DFT results

Q: What does r2SCAN on r2SCAN+rVV10 geometries give for a surface N atom (bonded to H, N and 2 Si; donating an H bond to N; 1.4 Å below the adsorbate-free surface's top heavy atom) beside reacted XeF2 (split into Xe (with no bond to the surface), F (with no bond to the surface) and F (on Si)) on β-Si₃N₄(0001) slab terminated by 6.0 NH₂ and 6.0 NH per square nanometer of surface (coverage 0.67 per nm²) (remark: other products may be lower)?
A: The Bader charge on N in the ground state is -1.40 e and the Bader charge of N with the core hole (hole charge included) is -1.18 e.

Q: What does r2SCAN give for P incorporated on the N sublattice in wurtzite GaN [#186] (charge 0, atom: N with 4 Ga at 1.93 to 1.95 Å, 3.3 Å from the defect)?
A: The ground-state Bader charge of N is -1.61 e and the Bader charge difference Δq of N (defective minus pristine crystal) is 0.00 e.

Q: What does r2SCAN on r2SCAN+rVV10 geometries give for an N atom (bonded to 2 C and Hf) of intact adsorbed HfCp(NMe2)3 on dehydrated a-SiO₂ (strained, exposed Si sites, 1.4 free OH nm⁻²) (coverage 0.69 per nm²) (remark: one small patch, and a learned potential made the glass; the surface is metastable, as it has a lower form; partly dissociated, with a bond stretched by over 18%)?
A: The Bader charge on N in the ground state is -1.24 e, the Bader charge of N with the core hole (hole charge included) is -1.19 e and the ΔN_Bader of the adsorbate (core-hole state minus ground state, overestimates charge transfer) is 0.14.

Q: What does r2SCAN on r2SCAN+rVV10 geometries give for a surface N atom (bonded to 5 Ti, and to Hf of the adsorbate; level with the adsorbate-free surface's top heavy atom) beside intact adsorbed HfF4 on pristine TiN (100) facet (coverage 0.86 per nm²)?
A: The Bader charge on N in the ground state is -1.77 e and the Bader charge of N with the core hole (hole charge included) is -1.48 e.

Q: What does r2SCAN on r2SCAN+rVV10 geometries give for an N atom (in C8H24N4Ta; bonded to 2 C and Ta; N-C 1.45 Å, N-Ta 2.05 Å) of the adsorbed product of the step Ta(NMe2)5 → Ta(NMe2)4* + NMe2* on bare non-crystalline InGaZnO₄ (coverage 0.86 per nm²) (remark: one small patch, and a learned potential made the glass; the product may have lower forms)?
A: The Bader charge on N in the ground state is -1.27 e, the Bader charge of N with the core hole (hole charge included) is -1.20 e and the ΔN_Bader of the adsorbate (core-hole state minus ground state, overestimates charge transfer) is 0.24.

Task: estimate the r2SCAN on r2SCAN+rVV10 geometries result for an N atom (in NH2; bonded to 2 H, and to Si of the surface; donating an H bond to N; one of 2 alike) of reacted N2H4 (split into 2 × NH2 (on Si)) on pristine (010) facet of Pnma NiSi (smallest lattice constant b) (coverage 0.89 per nm²) (remark: the thin slab distorts; the surface is metastable, as it has a lower form; other products may be lower).
Answer: Bader charge on N in the ground state -1.63 e, Bader charge of N with the core hole (hole charge included) -1.46 e, ΔN_Bader of the adsorbate (core-hole state minus ground state, overestimates charge transfer) 0.37 and initial-state ΔBE(N 1s) range across like atoms (max − min) 0.20 eV

Q: What does r2SCAN give for Hf on Al's site in wurtzite AlN [P63mc] (charge +1)?
A: The ⟨q_Bader⟩ over 4 N atoms at 2.0 Å from the defect centre is -2.18 e, the q_Bader(N) for one atom 2.9 Å from the defect center is -2.39 e, the ⟨q_Bader⟩ over 3 Al atoms at 3.1 Å from the defect centre is 2.40 e, the ⟨q_Bader⟩ over 7 Al atoms at 3.2 Å from the defect centre is 2.40 e and the q_Bader(Al) for one atom 4.9 Å from the defect center is 2.40 e.

Task: estimate the r2SCAN on r2SCAN+rVV10 geometries result for an N atom (bonded to 2 C and Hf) of intact adsorbed HfCp(NMe2)3 on adsorbate-free Si(100) with buckled Si-Si dimers in a p(2×2) arrangement (coverage 0.85 per nm²) (remark: partly dissociated, with a bond stretched by over 18%).
Answer: Bader charge on N in the ground state -1.24 e, Bader charge of N with the core hole (hole charge included) -1.19 e and ΔN_Bader of the adsorbate (core-hole state minus ground state, overestimates charge transfer) 0.28

Task: estimate the r2SCAN on r2SCAN+rVV10 geometries result for an N atom (in C10H31N5Ta, which has no bond to the surface; bonded to 2 C and Ta; N-C 1.45 Å, N-Ta 1.99 Å; one of 3 alike) of reacted Ta(NMe2)5 (turned into C10H31N5Ta (with H from the slab, with no bond to the surface)) on Ru(0001) slab with H adatoms in threefold fcc sites at full monolayer coverage (coverage 0.99 per nm²) (remark: other products may be lower; the hole is probably overscreened in this small cell; a charge-transfer final state, so the main line may lie higher).
Answer: Bader charge of N with the core hole (hole charge included) -1.19 e and ΔN_Bader of the adsorbate (core-hole state minus ground state, overestimates charge transfer) 0.84

Task: estimate the r2SCAN on r2SCAN+rVV10 geometries result for a surface N atom (bonded to 2 H and Hf, and to Si of the adsorbate; donating an H bond to O; 0.6 Å above the adsorbate-free surface's top heavy atom) beside reacted SiMe3Cl (split into C3H9Si (on N) and Cl (on Hf)) on monoclinic HfO₂(001) after amination, with bridge-bonded NH₂ at 3.8 nm⁻² and bridge-bonded OH at 3.8 nm⁻² (coverage 0.95 per nm²) (remark: the surface is metastable, as it has a lower form; other products may be lower).
Answer: Bader charge on N in the ground state -1.66 e and Bader charge of N with the core hole (hole charge included) -1.48 e

Q: What does r2SCAN on r2SCAN+rVV10 geometries give for an N atom (in C6H18N3Sn; bonded to 2 C and Sn) of the adsorbed product of the step O-H* + Sn(NMe2)4 → O-Sn(NMe2)3* + HNMe2 on hydroxylated wurtzite ZnO(0001) with a bridging OH density of 5.6 × 10¹⁴ cm⁻² (coverage 0.92 per nm²) (remark: the slab has an unscreened polarization field; the product may have lower forms)?
A: The Bader charge on N in the ground state is -1.33 e, the Bader charge of N with the core hole (hole charge included) is -1.21 e and the ΔN_Bader of the adsorbate (core-hole state minus ground state, overestimates charge transfer) is 0.23.

Q: What does r2SCAN on r2SCAN+rVV10 geometries give for an N atom (in H3N2; bonded to 2 H and N, and to Mo of the surface) of the adsorbed product of the step N2H4 → NHNH2* + H* (N2H4 dissociates at a bond to H) on bare (110)-oriented molybdenum surface (coverage 0.89 per nm²) (remark: the product may have lower forms)?
A: The Bader charge on N in the ground state is -0.85 e, the Bader charge of N with the core hole (hole charge included) is -1.04 e and the ΔN_Bader of the adsorbate (core-hole state minus ground state, overestimates charge transfer) is 0.59.